Computed values

orthorhombic BaAg4 (space group #69) by r²SCAN → absorptive part of the interband relative permittivity at 0.5 eV 46, absorptive part of the interband relative permittivity at 0.75 eV 47, absorptive part of the interband relative permittivity at 1 eV 40, absorptive part of the interband relative permittivity at 1.25 eV 26, absorptive part of the interband relative permittivity at 1.5 eV 19, absorptive part of the interband relative permittivity at 2 eV 13
tetragonal Y5Mg4Ru (space group #123) by r²SCAN → absorptive part of the interband relative permittivity at 3 eV 11, absorptive part of the interband relative permittivity at 5 eV 5.3
monoclinic Ti2Pd6Au (space group #12) by r²SCAN → absorptive part of the interband relative permittivity at 0.5 eV 57, absorptive part of the interband relative permittivity at 0.75 eV 39, absorptive part of the interband relative permittivity at 1 eV 36, absorptive part of the interband relative permittivity at 1.25 eV 34, absorptive part of the interband relative permittivity at 1.5 eV 37, absorptive part of the interband relative permittivity at 2 eV 34
ZrAuSn2 (space group P4/nmm) by r²SCAN → absorptive part of the interband relative permittivity at 0.5 eV 53, absorptive part of the interband relative permittivity at 0.75 eV 47, absorptive part of the interband relative permittivity at 1 eV 41, absorptive part of the interband relative permittivity at 1.25 eV 30, absorptive part of the interband relative permittivity at 1.5 eV 30, absorptive part of the interband relative permittivity at 2 eV 32
rhombohedral Sc4Rh2Cu (space group #166) by r²SCAN → absorptive part of the interband relative permittivity at 3 eV 10, absorptive part of the interband relative permittivity at 5 eV 10
trigonal Ba2Pd4AlSn (space group #164) by r²SCAN → absorptive part of the interband relative permittivity at 0.5 eV 40, absorptive part of the interband relative permittivity at 0.75 eV 14, absorptive part of the interband relative permittivity at 1 eV 11, absorptive part of the interband relative permittivity at 1.25 eV 10, absorptive part of the interband relative permittivity at 1.5 eV 7.6, absorptive part of the interband relative permittivity at 2 eV 7.1
orthorhombic ordered Mg0.5Zn0.5 (space group #51) by r²SCAN → absorptive part of the interband relative permittivity at 3 eV 7.6, absorptive part of the interband relative permittivity at 5 eV 1.3
tetragonal NbFe4Si2 (space group #136) by r²SCAN → absorptive part of the interband relative permittivity at 3 eV 15, absorptive part of the interband relative permittivity at 5 eV 8.2
rhombohedral Hf2SnC (space group #160) by r²SCAN → absorptive part of the interband relative permittivity at 0.5 eV 15, absorptive part of the interband relative permittivity at 0.75 eV 23, absorptive part of the interband relative permittivity at 1 eV 19, absorptive part of the interband relative permittivity at 1.25 eV 15, absorptive part of the interband relative permittivity at 1.5 eV 16, absorptive part of the interband relative permittivity at 2 eV 16
CoAsTe (space group Pmn21) by r²SCAN → absorptive part of the interband relative permittivity at 0.5 eV 0.36, absorptive part of the interband relative permittivity at 0.75 eV 0.67, absorptive part of the interband relative permittivity at 1 eV 3.6, absorptive part of the interband relative permittivity at 1.25 eV 14, absorptive part of the interband relative permittivity at 1.5 eV 19, absorptive part of the interband relative permittivity at 2 eV 23
monoclinic La3Ni2Si4 (space group #12) by r²SCAN → absorptive part of the interband relative permittivity at 0.5 eV 49, absorptive part of the interband relative permittivity at 0.75 eV 41, absorptive part of the interband relative permittivity at 1 eV 27, absorptive part of the interband relative permittivity at 1.25 eV 15, absorptive part of the interband relative permittivity at 1.5 eV 14, absorptive part of the interband relative permittivity at 2 eV 13
tetragonal ScZr2Sn2 (space group #127) by r²SCAN → absorptive part of the interband relative permittivity at 3 eV 12, absorptive part of the interband relative permittivity at 5 eV 9.3
Mg2Au3Al (space group Cmmm) by r²SCAN → absorptive part of the interband relative permittivity at 3 eV 4.5, absorptive part of the interband relative permittivity at 5 eV 2.6
orthorhombic SrMgZnAl2 (space group #44) by r²SCAN → absorptive part of the interband relative permittivity at 0.5 eV 33, absorptive part of the interband relative permittivity at 0.75 eV 17, absorptive part of the interband relative permittivity at 1 eV 14, absorptive part of the interband relative permittivity at 1.25 eV 18, absorptive part of the interband relative permittivity at 1.5 eV 19, absorptive part of the interband relative permittivity at 2 eV 28
YbBe13 (space group Fm-3c) by r²SCAN → absorptive part of the interband relative permittivity at 0.5 eV 82, absorptive part of the interband relative permittivity at 0.75 eV 36, absorptive part of the interband relative permittivity at 1 eV 22, absorptive part of the interband relative permittivity at 1.25 eV 30, absorptive part of the interband relative permittivity at 1.5 eV 26, absorptive part of the interband relative permittivity at 2 eV 20
Mg4Pd7Ga6 (space group Im-3m) by r²SCAN → absorptive part of the interband relative permittivity at 3 eV 9.3, absorptive part of the interband relative permittivity at 5 eV 5.4
RbAu4In2 (space group I4/mcm) by r²SCAN → absorptive part of the interband relative permittivity at 3 eV 7.9, absorptive part of the interband relative permittivity at 5 eV 3.7
Mg4In3Bi (space group Pmma) by r²SCAN → absorptive part of the interband relative permittivity at 0.5 eV 171, absorptive part of the interband relative permittivity at 0.75 eV 84, absorptive part of the interband relative permittivity at 1 eV 54, absorptive part of the interband relative permittivity at 1.25 eV 33, absorptive part of the interband relative permittivity at 1.5 eV 26, absorptive part of the interband relative permittivity at 2 eV 20
orthorhombic SrAg2AuIn (space group #44) by r²SCAN → absorptive part of the interband relative permittivity at 0.5 eV 74, absorptive part of the interband relative permittivity at 0.75 eV 52, absorptive part of the interband relative permittivity at 1 eV 37, absorptive part of the interband relative permittivity at 1.25 eV 24, absorptive part of the interband relative permittivity at 1.5 eV 24, absorptive part of the interband relative permittivity at 2 eV 9.6
tetragonal ScIr4CuGa2 (space group #123) by r²SCAN → absorptive part of the interband relative permittivity at 3 eV 19, absorptive part of the interband relative permittivity at 5 eV 13
tetragonal Ba2Pt3AuSn4 (space group #115) by r²SCAN → absorptive part of the interband relative permittivity at 3 eV 5.8, absorptive part of the interband relative permittivity at 5 eV 7.2
Sc6P2SeS3 (space group C2/m) by r²SCAN → absorptive part of the interband relative permittivity at 0.5 eV 83, absorptive part of the interband relative permittivity at 0.75 eV 23, absorptive part of the interband relative permittivity at 1 eV 8.5, absorptive part of the interband relative permittivity at 1.25 eV 5.1, absorptive part of the interband relative permittivity at 1.5 eV 3.3, absorptive part of the interband relative permittivity at 2 eV 2.3
cubic SrNiGe (space group #198) by r²SCAN → absorptive part of the interband relative permittivity at 0.5 eV 31, absorptive part of the interband relative permittivity at 0.75 eV 38, absorptive part of the interband relative permittivity at 1 eV 33, absorptive part of the interband relative permittivity at 1.25 eV 20, absorptive part of the interband relative permittivity at 1.5 eV 20, absorptive part of the interband relative permittivity at 2 eV 19
monoclinic PtAsSe4 (space group #12) by r²SCAN+rVV10 → absorptive part of the interband relative permittivity at 0.5 eV 2.8, absorptive part of the interband relative permittivity at 0.75 eV 9.9, absorptive part of the interband relative permittivity at 1 eV 12, absorptive part of the interband relative permittivity at 1.25 eV 14, absorptive part of the interband relative permittivity at 1.5 eV 13, absorptive part of the interband relative permittivity at 2 eV 13